Formula	System	Theory	Remark	Result
the reaction SiH2I2* → SiHI2* + H* on Si-terminated tetragonal WSi2(112)	-	harmonic transition-state theory on RPBE//rev-vdW-DF2	-	common logarithm of the rate constant of the back reaction in s⁻¹ per site, at 300 °C and unit coverages -0.4; log10 of the reactive uptake coefficient per gas-surface collision at T = 300 °C -8.3
the reaction SiH3Br* → SiH2Br* + H* on Si-terminated NbSi2(10-12)	-	harmonic transition-state theory on RPBE//rev-vdW-DF2	it probably has a faster way to split	common logarithm of the rate constant of the back reaction in s⁻¹ per site, at 300 °C and unit coverages 8.9; log10 of the reactive uptake coefficient per gas-surface collision at T = 300 °C -1.8
Cl atom transfer from adsorbed SiClI3 to the Si-terminated TaSi2(10-12) surface, leaving SiI3*	-	harmonic transition-state theory on RPBE//rev-vdW-DF2	the path may rise further; only an estimate, as no saddle converged; further bonds break past the saddle	common logarithm of the rate constant of the back reaction in s⁻¹ per site, at 300 °C and unit coverages 0.6; log10 of the reactive uptake coefficient per gas-surface collision at T = 300 °C -11.6
CH2OH* dissociation to CH2* and OH* on the silicon-terminated hexagonal MoSi2(10-11) surface	-	harmonic transition-state theory on rev-vdW-DF2	this method missed its lab check on barriers	common logarithm of the rate constant of the back reaction in s⁻¹ per site, at 300 °C and unit coverages -6.7
hydrogen transfer from CNH* to the Sc/Si-terminated ScSi(010) surface (c < a < b axis convention) to give CN* and H*	-	harmonic transition-state theory on RPBE//rev-vdW-DF2	the program warned about an electronic state	common logarithm of the rate constant of the back reaction in s⁻¹ per site, at 300 °C and unit coverages -2.1
reaction Rh(EtCp)(CO)2* + O* → Rh(cyclo[C(CHCH3)CHCHCHCH])(CO)2* + OH* on Rh(111)	-	harmonic transition-state theory on RPBE//rev-vdW-DF2	a ligand is bound by another atom than usual; the barrier may be too low, as DFT didn't follow the whole path	common logarithm of the rate constant of the back reaction in s⁻¹ per site, at 300 °C and unit coverages 8.7
the reaction SiH2SiH2* → 2 SiH2* on Si-terminated CoSi2(111)	-	harmonic transition-state theory on r²SCAN+rVV10//rev-vdW-DF2	the same calculation in rev-vdW-DF2 missed its lab check on barriers; no saddle was found on the path	common logarithm of the rate constant of the back reaction in s⁻¹ per site, at 300 °C and unit coverages 12.1
surface reaction HCN_ads → CN_ads + H_ads on C54-type TiSi2(131) terminated by both Si and Ti atoms (axis convention a < b < c)	-	harmonic transition-state theory on RPBE//rev-vdW-DF2	-	common logarithm of the rate constant of the back reaction in s⁻¹ per site, at 300 °C and unit coverages 9.6; log10 of the reactive uptake coefficient per gas-surface collision at T = 300 °C 0.0
decomposition of adsorbed Ir(C2H4)(CO)3 to adsorbed Ir(CO)3 and adsorbed C2H4 on the Ir(111) surface	-	harmonic transition-state theory on r²SCAN+rVV10//rev-vdW-DF2	the same calculation in rev-vdW-DF2 missed its lab check on barriers; an earlier saddle may be higher	common logarithm of the rate constant of the back reaction in s⁻¹ per site, at 300 °C and unit coverages 4.9
reaction of adsorbed Si2H6 with adsorbed Cl to form adsorbed SiH3SiH2 and HCl on the Si-terminated (210) surface of TiSi (lattice constants b < c < a)	-	harmonic transition-state theory on optB88-vdW//rev-vdW-DF2	the same calculation in rev-vdW-DF2 missed its lab check on barriers; the barrier may be too low, as DFT didn't follow the whole path; the barrier may be far too high, as the path may not begin at the reactant's lowest pose	common logarithm of the rate constant of the back reaction in s⁻¹ per site, at 300 °C and unit coverages 3.9
*Si2H6 → *SiH3SiH2 + *H on (CH3)3CN*-precovered Mo(110), 2.9 (CH3)3CN* nm⁻²	simulation cell of 1.75 nm² in the surface plane	harmonic transition-state theory on optB88-vdW//rev-vdW-DF2	the same calculation in rev-vdW-DF2 missed its lab check on clean surfaces' barriers; an adsorbed state may be short-lived; the saddle is mainly another motion than the bond's breaking	common logarithm of the rate constant of the back reaction in s⁻¹ per site, at 300 °C and unit coverages -11.0
the reaction Ta(CH3)2* + H* → Ta(CH3)* + CH4* on Al-terminated Al3Ta(110)	-	harmonic transition-state theory on RPBE//rev-vdW-DF2	-	common logarithm of the rate constant of the back reaction in s⁻¹ per site, at 300 °C and unit coverages 2.8
SiI3_ad → SiI2_ad + I_ad on δ-Ni2Si (100) (Ni-terminated, axes b < a < c)	-	harmonic transition-state theory on r²SCAN+rVV10//rev-vdW-DF2	the same calculation in rev-vdW-DF2 missed its lab check on barriers; a bond is so stretched that an adsorbate may be little more than its pieces; no saddle was found on the path	common logarithm of the rate constant of the back reaction in s⁻¹ per site, at 300 °C and unit coverages 5.3
the reaction RuCl2(CO)2* → RuCl2(CO)* + CO* on Ru(0001) precovered with 5.9 Cl per nm²	1.02 nm² cell	harmonic transition-state theory on r²SCAN+rVV10//rev-vdW-DF2	the same calculation in rev-vdW-DF2 missed its lab check on clean surfaces' barriers; an adsorbed state may be short-lived; the barrier may be too high, as the path starts above the reactants' lowest state; the saddle has no imaginary mode on a rigid slab; the barrier may be too low, as DFT didn't follow the whole path; an earlier saddle may be higher	common logarithm of the rate constant of the back reaction in s⁻¹ per site, at 300 °C and unit coverages -1.8
reaction Al(CH3)* → Al* + CH3* on Al/Ni-terminated NiAl(110) precovered with 12.8 Al per nm²	simulation cell of 0.94 nm² in the surface plane	harmonic transition-state theory on optB88-vdW//rev-vdW-DF2	the same calculation in rev-vdW-DF2 missed its lab check on clean surfaces' barriers; the surface itself rearranges	common logarithm of the rate constant of the back reaction in s⁻¹ per site, at 300 °C and unit coverages 9.4
dissociation of Al(acac)I* into Al(acac)* and I* on Al/Rh-terminated RhAl(110)	acac: acetylacetonate	harmonic transition-state theory on optB88-vdW//rev-vdW-DF2	the same calculation in rev-vdW-DF2 missed its lab check on barriers; an earlier saddle may be higher	common logarithm of the rate constant of the back reaction in s⁻¹ per site, at 300 °C and unit coverages 10.6
reaction of adsorbed Al(CH3)3 with adsorbed WF6 to form adsorbed Al(CH3)3F and WF5 on W(110)	-	harmonic transition-state theory on RPBE//rev-vdW-DF2	a pose with a barely broken bond is lower; no saddle, as the path falls straight to the products; further bonds break past the saddle	common logarithm of the rate constant of the back reaction in s⁻¹ per site, at 300 °C and unit coverages 1.2
reaction Ti(N(CH3)2)2Cl* + Al(CH3)3Cl* → Ti(N(CH3)2)2(CH3)Cl* + Al(CH3)2Cl* on Al-terminated γ-TiAl(110)	-	harmonic transition-state theory on rev-vdW-DF2	this method missed its lab check on barriers; only an estimate, as no saddle converged	common logarithm of the rate constant of the back reaction in s⁻¹ per site, at 300 °C and unit coverages -2.1
Mo(NH2)F3(ad) → Mo(NH2)F2(ad) + F(ad) on β-Mo2N(001) (Mo/N-terminated)	-	harmonic transition-state theory on r²SCAN+rVV10//rev-vdW-DF2	the same calculation in rev-vdW-DF2 missed its lab check on barriers; an earlier saddle may be higher	common logarithm of the rate constant of the back reaction in s⁻¹ per site, at 300 °C and unit coverages 8.1
elementary step Co(CH2CHCH2)* → Co(CH2CHCH)* + H* at the Al/Co-terminated (110) surface of CoAl	-	harmonic transition-state theory on optB88-vdW//rev-vdW-DF2	the same calculation in rev-vdW-DF2 missed its lab check on barriers	common logarithm of the rate constant of the back reaction in s⁻¹ per site, at 300 °C and unit coverages 9.0
elementary step Si2Cl6* → SiCl2SiCl3* + Cl* at the Co/Si-terminated (100) surface of CoSi	-	harmonic transition-state theory on r²SCAN+rVV10//rev-vdW-DF2	the same calculation in rev-vdW-DF2 missed its lab check on barriers; an adsorbate has partly split; the slab's lower magnetic state isn't used	common logarithm of the rate constant of the back reaction in s⁻¹ per site, at 300 °C and unit coverages 1.7
reaction Co(CO)3(NO)* + O* → Co(CO)2(NO)* + CO2* on the Co(0001) surface	-	harmonic transition-state theory on r²SCAN+rVV10//rev-vdW-DF2	the same calculation in rev-vdW-DF2 missed its lab check on barriers; its magnetic state may differ from rev-vdW-DF2's; only an estimate, as no saddle converged	common logarithm of the rate constant of the back reaction in s⁻¹ per site, at 300 °C and unit coverages 6.6
Ta(NH)I3* → Ta(NH)I2* + I* on the N-terminated ε-TaN(10-11) surface	-	harmonic transition-state theory on optB88-vdW//rev-vdW-DF2	the same calculation in rev-vdW-DF2 missed its lab check on barriers; an earlier saddle may be higher; a reactant or product has no intact minimum	common logarithm of the rate constant of the back reaction in s⁻¹ per site, at 300 °C and unit coverages 5.6
H transfer from adsorbed cyclo[CH2CH2CHCHCH2CHCHCH] to the Si-terminated PtSi(011) surface (indexed with b < a < c) to form adsorbed cyclo[CH2CHCHCHCH2CHCHCH]	-	harmonic transition-state theory on rev-vdW-DF2	this method missed its lab check on barriers	common logarithm of the rate constant of the back reaction in s⁻¹ per site, at 300 °C and unit coverages 3.2